Q: What does GGA-PBEsol give for AuPd5 in No. 123?
A: The bulk modulus is 200 GPa.

Task: estimate the HSEsol result for Pt4Cd3Al in I4/mmm.
Answer: density of states within about 0.2 eV of the Fermi level 0.194 states/eV per atom, shear modulus (Hill average) 64.88 GPa, Young's modulus (Hill average) 173.9 GPa, elastic constant C11 238.9 GPa, elastic constant C12 145.9 GPa and elastic constant C13 153.8 GPa

Q: What does r2SCAN+D3(BJ) give for VPtSe3Te in Cm (+3% biaxial strain in the (100) plane)?
A: The lattice constant a is 12.78 Å, the lattice constant b is 3.786 Å, the lattice constant c is 6.230 Å, the density is 7.522 g/cm³, the mean distance to the nearest neighbour is 2.503 Å and the shortest distance from Te to its first shell of neighbours is 2.645 Å.

Q: What does r²SCAN give for Mg4Nb2O9 in No. 150 (P321 ordered phase, 8% dissimilar pairs)?
A: The theoretical band gap is 2.5 eV.